Zn2Au4Y3 [#38]
functional: r2SCAN
computed energy gap: 0.00 eV

Pb3B2O6 [#2]
functional: G0W0 with spin-orbit coupling
computed energy gap: 3.71 eV